Simulation summary

Within PBEsol+DMFT, TiCuSiP [P4/nmm, No. 129] is found to have a largest persistent d-electron local moment in the paramagnet of 0.000 Bohr magnetons, a maximum equal-time d-shell moment of 1.616 Bohr magnetons and a quasiparticle mass renormalization of 1.088.

C$_4$H$_6$O$_2$ [Fdd2, No. 43] (pressurized to 8 GPa) was studied in rVV10, where its cell volume per atom equals 7.1 Å^3/atom.

VCu$_7$ [Fm-3m, No. 225] was studied in hybrid DFT (HSE06), where its single-crystal elastic constant C44 equals 73.11 GPa, its largest single-site spin moment (m$_{max}$) equals 2.452 Bohr magnetons, its Poisson's ratio (Hill) equals 0.333, its polycrystalline longitudinal elastic wave velocity v$_l$ equals 4.678 km/s, its transverse acoustic velocity v$_T$ in polycrystalline form equals 2.343 km/s and its θ$_D$ from elastic constants equals 336.2 K.

rock salt CeS was studied in DFT (LDA), where its DOS near E$_F$ (about ±0.2 eV) equals 2.736 states/eV per atom and its avg. Fermi velocity v$_F$ equals 1.085 10⁵ m/s.

Ti$_4$CoCu [P4/mmm, No. 123] ((110) in-plane biaxial strain of -0.5%) was studied in DFT-PBEsol, where its DOS near E$_F$ (about ±0.2 eV) equals 0.651 states/eV per atom, its spin polarization near E$_F$ equals -1.01 %, its largest single-site spin moment (m$_{max}$) equals 0.345 Bohr magnetons, its E$_{strained}$ − E$_{unstrained}$ equals 0.510 meV atom⁻¹ and its average in-plane normal stress (+ tensile, − compressive) equals -1.040 GPa.

ordered BeSnP$_{1.5}$Sb$_{0.5}$ [C2, No. 5] was studied in hybrid DFT (HSE06), where its theoretical min. direct gap equals 1.137 eV and its direction-averaged hole mass m$_h$ (harmonic mean) equals 0.191 m_0.

blue gold (AuIn$_2$) ([001], [110] shear strain component = +3.6%) was studied in OFR2 (remark: doubtful: the k-mesh, or the interpolation on it, may be too coarse), where its DOS near E$_F$ (about ±0.2 eV) equals 0.346 states/eV per atom and its avg. Fermi velocity v$_F$ equals 11.27 10⁵ m/s.

A two-dimensional crystal of InSe was studied in PBE0@PBE, where its CBM depth below vacuum equals 3.88 eV.

Within hybrid DFT (HSE06), AgMnF3 [Pm-3m] (on the lattice of AgZnF3) is found to have a DOS near E$_F$ (about ±0.2 eV) of 0.058 states/eV per atom, a spin polarization near E$_F$ of 71.39 % and a largest single-site spin moment (m$_{max}$) of 4.612 Bohr magnetons.

HfPd2In [P4/mmm] (+1.5% uniaxial strain along [100], other dimensions held) was studied in HSEsol, where its DOS near E$_F$ (about ±0.2 eV) equals 0.348 states/eV per atom, its avg. Fermi velocity v$_F$ equals 5.337 10⁵ m/s, its E$_{strained}$ − E$_{unstrained}$ equals 2.192 meV atom⁻¹ and its longitudinal stress in uniaxial tension (+) or compression (−) equals 2.664 GPa.

Within MACE-MPA-0 (machine-learned potential), MgLa$_2$ZrO$_6$ [R-3, No. 148] ((0001) in-plane biaxial strain of +0.5%) is found to have a cell volume per atom of 13.6 Å^3/atom.

Pt$_2$Ni [Immm, No. 71] (antiferromagnetic order between adjacent (110) planes) was studied in DFT-PBEsol, where its cell volume per atom equals 13.6 Å^3/atom.

Within PET-OMat-S (machine-learned potential), HfFe4Cu [F-43m] is found to have a bulk modulus K of 132 GPa.

MgHgZn2TeSe3 [Cm] (+3% biaxial strain in the (001) plane) was studied in DFT (r2SCAN), where its CBM effective mass equals 0.12 m_0.

HfPt$_2$Se$_4$Te$_2$ [Cm, No. 8] ((001) in-plane biaxial strain of +2%) was studied in r2SCAN+D3(BJ), where its cell parameter a equals 19.47 Å, its lattice parameter b equals 3.881 Å, its unit-cell parameter c equals 5.888 Å, its D$_{calc}$ equals 8.508 g cm⁻³, its mean distance to the closest neighbouring atom equals 2.595 Å and its minimum distance from Te to its nearest neighbors equals 2.639 Å.

Within DFT (r2SCAN), TaTiW$_4$ [C2/m, No. 12] (uniaxial strain ε = -1.6% along [010]) is found to have a DOS near E$_F$ (about ±0.2 eV) of 0.638 states/eV per atom, an E$_{strained}$ − E$_{unstrained}$ of 4.596 meV atom⁻¹ and a longitudinal stress in uniaxial tension (+) or compression (−) of -5.709 GPa.

Within DFT (r2SCAN), SrPdBr$_6$ [R-3, No. 148] is found to have a theoretical min. direct gap of 1.066 eV.

Within DFT (r2SCAN), YScSe [P4/nmm, No. 129] ((001) in-plane biaxial strain of -1.6%) is found to have a DOS near E$_F$ (about ±0.2 eV) of 0.738 states/eV per atom, an E$_{strained}$ − E$_{unstrained}$ of 6.418 meV atom⁻¹ and an average in-plane normal stress (+ tensile, − compressive) of -2.962 GPa.

FePd3 [I4/mmm] was studied in hybrid DFT (HSE06), where its DOS near E$_F$ (about ±0.2 eV) equals 0.319 states/eV per atom, its spin polarization near E$_F$ equals -26.31 % and its largest single-site spin moment (m$_{max}$) equals 3.744 Bohr magnetons. Measurements on FePd3 (Cu3Au type, Pm-3m) find an ordered moment of 2.73 μB (for Fe, 300 K, neutron diffraction and magnetization).

Within PET-OMat-S (machine-learned potential), ordered V$_2$In$_{0.5}$Al$_{0.5}$C [P-6m2, No. 187] is found to have a bulk modulus K of 151 GPa.

BAl3AsSb3 [P3m1] was studied in DFT (LDA), where its DOS near E$_F$ (about ±0.2 eV) equals 0.087 states/eV per atom.

Hf2NbMo3 [R-3m] (-1% biaxial strain in the (0001) plane) was studied in PET-MAD-S 1.6 (machine-learned potential), where its E$_{strained}$ − E$_{unstrained}$ equals 3.750 meV atom⁻¹ and its average in-plane normal stress (+ tensile, − compressive) equals -3.264 GPa.

C20H16Br2 [P-1] was studied in rVV10 (remark: doubtful), where its direction-averaged hole mass m$_h$ (harmonic mean) equals 3.888 m_0.

Within hybrid DFT (HSE06), Nb2Mo5 [C2/m] is found to have a DOS near E$_F$ (about ±0.2 eV) of 0.403 states/eV per atom, a G$_H$ of 113.1 GPa, a Hill-averaged Young's modulus of 296.2 GPa, a Poisson's ratio (Hill) of 0.309, a polycrystalline longitudinal elastic wave velocity v$_l$ of 6.443 km/s and a transverse acoustic velocity v$_T$ in polycrystalline form of 3.385 km/s.